[DFT (LDA)] BaSnO3 perovskite, (001) film at +2% biaxial strain, space group Fmmm, pseudocubic axes a ≤ b (remark: the same calculation in r2SCAN+rVV10 missed its lab check; its symmetry isn't settled; r2SCAN+rVV10 missed a lab check of how strain shifts anatase's soft mode): soft-mode frequency along a = 127 cm-1, soft-mode frequency along b = 123 cm-1, soft-mode frequency along c = 123 cm-1, soft-mode share of the ionic permittivity along a = 0.36, soft-mode share of the ionic permittivity along b = 0.38, soft-mode share of the ionic permittivity along c = 0.42
[DFT (LDA)] Zr-substituted perovskite BaTiO3 (4 Zr on Ti sites per 8 formula units), a single unstressed quasirandom cell of Cc symmetry, pseudocubic lattice parameters a ≤ b ≤ c (remark: the same calculation in r2SCAN+rVV10 missed its lab check; the cell is polar, so this may be a frozen ferroelectric's response): soft-mode frequency along a = 110 cm-1, soft-mode frequency along b = 105 cm-1, soft-mode frequency along c = 105 cm-1, soft-mode share of the ionic permittivity along a = 0.46, soft-mode share of the ionic permittivity along b = 0.26, soft-mode share of the ionic permittivity along c = 0.26
[DFT (LDA)] SrTiO3 perovskite, (001) film clamped to the lattice of SrNbO3, space group Ima2, pseudocubic axes a ≤ b (remark: the same calculation in r2SCAN+rVV10 missed its lab check; the cell is polar, so this may be a frozen ferroelectric's response; r2SCAN+rVV10 missed a lab check of how strain shifts anatase's soft mode; omits the quantum motion that keeps real SrTiO3 non-polar): soft-mode frequency along a = 68 cm-1, soft-mode frequency along b = 68 cm-1, soft-mode frequency along c = 79 cm-1, soft-mode share of the ionic permittivity along a = 0.25, soft-mode share of the ionic permittivity along b = 0.25, soft-mode share of the ionic permittivity along c = 0.13
[DFT (LDA)] rutile TiO2 with 1 Ti replaced by Be and 1 oxygen vacancy in a supercell of 16 formula units, most stable of the configurations tested, unstressed P1 structure, axes as in ideal rutile with a ≤ b (remark: the same calculation in r2SCAN+rVV10 missed its lab check; the rutile cell is partly reconstructed; the rutile cell can't hold a distortion that may lower it; the cell is polar, so this may be a frozen ferroelectric's response; undoped rutile TiO2 comes out much too soft): soft-mode frequency along a = 183 cm-1, soft-mode frequency along b = 189 cm-1, soft-mode frequency along c = 78 cm-1, soft-mode share of the ionic permittivity along a = 0.39, soft-mode share of the ionic permittivity along b = 0.13, soft-mode share of the ionic permittivity along c = 0.42
[r²SCAN+rVV10] (001)-oriented TiO2/HfO2 superlattice in the rutile structure, 2/1 cation-plane stacking, stress-free, P21/c symmetry, parent rutile axes (a ≤ b) (remark: this method missed its lab check; the rutile cell can't hold a distortion that may lower it; functionals give different space groups; undoped rutile TiO2 comes out much too soft): soft-mode frequency along a = 155 cm-1, soft-mode frequency along b = 149 cm-1, soft-mode frequency along c = 189 cm-1, soft-mode share of the ionic permittivity along a = 0.78, soft-mode share of the ionic permittivity along b = 0.80, soft-mode share of the ionic permittivity along c = 0.68
[r²SCAN+rVV10] lutetium-doped TiO2 anatase with interstitial hydrogen (1 Lu in place of Ti and 1 H_int in 8 formula units), lowest-energy ordering found, mechanically free, monoclinic Cm, ideal anatase axes chosen so that a ≤ b (remark: this method missed its lab check; the cell is polar, so this may be a frozen ferroelectric's response): soft-mode frequency along a = 223 cm-1, soft-mode frequency along b = 56 cm-1, soft-mode frequency along c = 273 cm-1, soft-mode share of the ionic permittivity along a = 0.16, soft-mode share of the ionic permittivity along b = 0.14, soft-mode share of the ionic permittivity along c = 0.11
[DFT-PBEsol] anatase-structured TiO2, (001) film at +3% biaxial strain, space group P41212, the ideal anatase cell's axes a ≤ b (remark: the same calculation in r2SCAN+rVV10 missed its lab check; r2SCAN+rVV10 missed a lab check of how strain shifts anatase's soft mode): soft-mode frequency along a = 181 cm-1, soft-mode frequency along b = 181 cm-1, soft-mode frequency along c = 92 cm-1, soft-mode share of the ionic permittivity along a = 0.89, soft-mode share of the ionic permittivity along b = 0.89, soft-mode share of the ionic permittivity along c = 0.56
[DFT (LDA)] perovskite SrTiO3 with 3 Ba for Sr in 4 formula units, lowest arrangement found, (001) film clamped to the lattice of SrMoO3, space group Pm, pseudocubic axes a ≤ b (remark: the same calculation in r2SCAN+rVV10 missed its lab check; for one orientation of the dopants; the cell is polar, so this may be a frozen ferroelectric's response; r2SCAN+rVV10 missed a lab check of how strain shifts anatase's soft mode; omits the quantum motion that keeps real SrTiO3 non-polar): soft-mode frequency along a = 93 cm-1, soft-mode frequency along b = 93 cm-1, soft-mode frequency along c = 126 cm-1, soft-mode share of the ionic permittivity along a = 0.26, soft-mode share of the ionic permittivity along b = 0.26, soft-mode share of the ionic permittivity along c = 0.19
[DFT (LDA)] perovskite CaHfO3, (001) film at 0% biaxial strain, space group P21/m, pseudocubic axes a ≤ b (remark: the same calculation in r2SCAN+rVV10 missed its lab check; functionals give different space groups; r2SCAN+rVV10 missed a lab check of how strain shifts anatase's soft mode): soft-mode frequency along a = 185 cm-1, soft-mode frequency along b = 87 cm-1, soft-mode frequency along c = 185 cm-1, soft-mode share of the ionic permittivity along a = 0.26, soft-mode share of the ionic permittivity along b = 0.29, soft-mode share of the ionic permittivity along c = 0.27
[DFT (LDA)] rutile TiO2 with 1 Ti replaced by Be and 2 O by F in a supercell of 8 formula units, lowest-energy arrangement identified, zero stress, space group Cm (No. 8), axes of the ideal rutile cell with a ≤ b (remark: the same calculation in r2SCAN+rVV10 missed its lab check; the cell is polar, so this may be a frozen ferroelectric's response; undoped rutile TiO2 comes out much too soft): soft-mode frequency along a = 89 cm-1, soft-mode frequency along b = 113 cm-1, soft-mode frequency along c = 96 cm-1, soft-mode share of the ionic permittivity along a = 0.13, soft-mode share of the ionic permittivity along b = 0.11, soft-mode share of the ionic permittivity along c = 0.12
[DFT (LDA)] SrTiO3 perovskite containing 1 strontium vacancy and 1 oxygen vacancy per 8 formula units, lowest arrangement found, stress-free, space group Amm2, pseudocubic axes a ≤ b ≤ c (remark: the same calculation in r2SCAN+rVV10 missed its lab check; functionals disagree on whether it's polar; the cell is polar, so this may be a frozen ferroelectric's response; omits the quantum motion that keeps real SrTiO3 non-polar): soft-mode frequency along a = 138 cm-1, soft-mode frequency along b = 138 cm-1, soft-mode frequency along c = 71 cm-1, soft-mode share of the ionic permittivity along a = 0.12, soft-mode share of the ionic permittivity along b = 0.12, soft-mode share of the ionic permittivity along c = 0.92
[DFT-PBEsol] rutile TiO2 with 1 Ti replaced by Zn and 1 oxygen vacancy in a supercell of 8 formula units, lowest-energy arrangement identified, zero stress, space group Cm (No. 8), axes of the ideal rutile cell with a ≤ b (remark: the same calculation in r2SCAN+rVV10 missed its lab check; the cell is polar, so this may be a frozen ferroelectric's response; undoped rutile TiO2 comes out much too soft): soft-mode frequency along a = 98 cm-1, soft-mode frequency along b = 98 cm-1, soft-mode frequency along c = 93 cm-1, soft-mode share of the ionic permittivity along a = 0.26, soft-mode share of the ionic permittivity along b = 0.26, soft-mode share of the ionic permittivity along c = 0.12
[DFT (LDA)] perovskite SrHfO3 with 1 Y for Hf and 1 Nb for Hf in 8 formula units, lowest arrangement found, stress-free, space group P-1, pseudocubic axes a ≤ b ≤ c (remark: the same calculation in r2SCAN+rVV10 missed its lab check): soft-mode frequency along a = 89 cm-1, soft-mode frequency along b = 87 cm-1, soft-mode frequency along c = 147 cm-1, soft-mode share of the ionic permittivity along a = 0.14, soft-mode share of the ionic permittivity along b = 0.15, soft-mode share of the ionic permittivity along c = 0.13
[r²SCAN+rVV10] coherent, periodic (111) multilayer of perovskite-phase SrTiO3 and CaTiO3, 3/1 cation monolayers per period, unstressed, P1 phase, a ≤ b ≤ c in pseudocubic notation (remark: this method missed its lab check; functionals disagree on how polar it is; the cell is polar, so this may be a frozen ferroelectric's response; omits the quantum motion that keeps real SrTiO3 non-polar): soft-mode frequency along a = 45 cm-1, soft-mode frequency along b = 45 cm-1, soft-mode frequency along c = 42 cm-1, soft-mode share of the ionic permittivity along a = 0.20, soft-mode share of the ionic permittivity along b = 0.22, soft-mode share of the ionic permittivity along c = 0.34
[DFT (LDA)] (Al, F) co-substituted perovskite CaTiO3 (1 Al on Ti sites and 1 F on O sites per 8 formula units), most favorable arrangement found, cell and ions relaxed, space group P1, referred to pseudo-cubic axes a ≤ b ≤ c (remark: the same calculation in r2SCAN+rVV10 missed its lab check; the cell is polar, so this may be a frozen ferroelectric's response): soft-mode frequency along a = 104 cm-1, soft-mode frequency along b = 110 cm-1, soft-mode frequency along c = 89 cm-1, soft-mode share of the ionic permittivity along a = 0.10, soft-mode share of the ionic permittivity along b = 0.11, soft-mode share of the ionic permittivity along c = 0.12
[DFT (LDA)] anatase TiO2 with 2 La for Ti and 1 Mo for Ti in 8 formula units, lowest arrangement found, stress-free, space group P1, the ideal anatase cell's axes a ≤ b (remark: the same calculation in r2SCAN+rVV10 missed its lab check; the anatase cell is probably only metastable; the anatase cell is partly reconstructed): soft-mode frequency along a = 214 cm-1, soft-mode frequency along b = 255 cm-1, soft-mode frequency along c = 129 cm-1, soft-mode share of the ionic permittivity along a = 0.13, soft-mode share of the ionic permittivity along b = 0.16, soft-mode share of the ionic permittivity along c = 0.14
[DFT (LDA)] Sr4Ti3O10:Zr (Ruddlesden-Popper structure, 1 Zr in place of Ti per 2 f.u.), SG C2/m, stress = 0, ideal RP axes a ≤ b (remark: the same calculation in r2SCAN+rVV10 missed its lab check): soft-mode frequency along a = 99 cm-1, soft-mode frequency along b = 96 cm-1, soft-mode frequency along c = 136 cm-1, soft-mode share of the ionic permittivity along a = 0.19, soft-mode share of the ionic permittivity along b = 0.19, soft-mode share of the ionic permittivity along c = 0.23
[DFT-PBEsol] anatase polymorph of TiO2 with 4 In and 4 Sb incorporated substitutionally at Ti sites for every 8 formula units, most stable of the configurations tested, unstressed I-4m2 structure, axes as in ideal anatase with a ≤ b (remark: the same calculation in r2SCAN+rVV10 missed its lab check): soft-mode frequency along a = 230 cm-1, soft-mode frequency along b = 230 cm-1, soft-mode frequency along c = 229 cm-1, soft-mode share of the ionic permittivity along a = 0.60, soft-mode share of the ionic permittivity along b = 0.60, soft-mode share of the ionic permittivity along c = 0.41
[r²SCAN+rVV10] anatase TiO2 with 1 Ce for Ti in 16 formula units, stress-free, space group C2, the ideal anatase cell's axes a ≤ b (remark: this method missed its lab check; the cell is polar, so this may be a frozen ferroelectric's response): soft-mode frequency along a = 230 cm-1, soft-mode frequency along b = 230 cm-1, soft-mode frequency along c = 277 cm-1, soft-mode share of the ionic permittivity along a = 0.24, soft-mode share of the ionic permittivity along b = 0.24, soft-mode share of the ionic permittivity along c = 0.14
[DFT (LDA)] anatase TiO2 with 4 interstitial H and 1 Ti vacancy in 8 formula units, most stable configuration found, fully relaxed cell, P1 symmetry, ideal anatase axes with a ≤ b (remark: the same calculation in r2SCAN+rVV10 missed its lab check): soft-mode frequency along a = 271 cm-1, soft-mode frequency along b = 155 cm-1, soft-mode frequency along c = 367 cm-1, soft-mode share of the ionic permittivity along a = 0.13, soft-mode share of the ionic permittivity along b = 0.16, soft-mode share of the ionic permittivity along c = 0.13
[DFT-PBEsol] perovskite SrHfO3 with 1 Sc for Hf and 1 interstitial H in 8 formula units, lowest arrangement found, stress-free, space group P1, pseudocubic axes a ≤ b ≤ c (remark: the same calculation in r2SCAN+rVV10 missed its lab check): soft-mode frequency along a = 217 cm-1, soft-mode frequency along b = 234 cm-1, soft-mode frequency along c = 121 cm-1, soft-mode share of the ionic permittivity along a = 0.20, soft-mode share of the ionic permittivity along b = 0.13, soft-mode share of the ionic permittivity along c = 0.12
[DFT-PBEsol] 8-formula-unit anatase TiO2 supercell with 6 Sn substituted for Ti, one SQS supercell relaxed to zero stress, C2/m symmetry, parent anatase axes, a ≤ b (remark: the same calculation in r2SCAN+rVV10 missed its lab check): soft-mode frequency along a = 239 cm-1, soft-mode frequency along b = 250 cm-1, soft-mode frequency along c = 413 cm-1, soft-mode share of the ionic permittivity along a = 0.21, soft-mode share of the ionic permittivity along b = 0.44, soft-mode share of the ionic permittivity along c = 0.36
[DFT (LDA)] anatase TiO2 with 4 Al for Ti and 2 O vacancies in 8 formula units, lowest arrangement found, stress-free, space group P1, the ideal anatase cell's axes a ≤ b (remark: the same calculation in r2SCAN+rVV10 missed its lab check; the anatase cell is probably only metastable; the anatase cell is partly reconstructed): soft-mode frequency along a = 73 cm-1, soft-mode frequency along b = 73 cm-1, soft-mode frequency along c = 308 cm-1, soft-mode share of the ionic permittivity along a = 0.12, soft-mode share of the ionic permittivity along b = 0.13, soft-mode share of the ionic permittivity along c = 0.16
[r²SCAN+rVV10] TiO2 in the rutile structure with Ti partially replaced by Ga and Ta (1 and 1, respectively, in 8 formula units), lowest-energy arrangement identified, zero stress, space group Cm (No. 8), axes of the ideal rutile cell with a ≤ b (remark: this method missed its lab check; the cell is polar, so this may be a frozen ferroelectric's response; undoped rutile TiO2 comes out much too soft): soft-mode frequency along a = 69 cm-1, soft-mode frequency along b = 69 cm-1, soft-mode frequency along c = 106 cm-1, soft-mode share of the ionic permittivity along a = 0.16, soft-mode share of the ionic permittivity along b = 0.16, soft-mode share of the ionic permittivity along c = 0.12